Pb4CGe3 in Amm2 / TPSS / N(E) within ~0.2 eV of EF 0.264 states/eV per atom